Formula; Case; Theory; Remark; Result
Ni(CO)4 adsorbate on the NiAl(110) slab with mixed Al–Ni termination and a pre-existing adlayer of 4.3 CO units per nm²; supercell area of 0.94 nm²; rev-vdW-DF2; "an adsorbed state may be short-lived; it may split as it lands"; "shortest bond from adsorbate Ni to surface Ni 2.72 Å; shortest bond from adsorbate C to surface Ni 1.81 Å; shortest bond from adsorbate C to surface Al 2.31 Å; shortest bond from adsorbate O to surface Al 2.02 Å; longest Ni-C bond length within the adsorbate 1.95 Å; longest C-O bond length within the adsorbate 1.24 Å"
NiO(Me-amd) on Ni(111); Me-amd: N,N'-dimethylacetamidinate; rev-vdW-DF2; -; "shortest bond from adsorbate Ni to surface Ni 2.30 Å; shortest bond from adsorbate C to surface Ni 2.24 Å; shortest bond from adsorbate N to surface Ni 1.94 Å; shortest bond from adsorbate O to surface Ni 1.89 Å; Ni-N bond length within the adsorbate 1.84 Å; longest C-N bond length within the adsorbate 1.48 Å"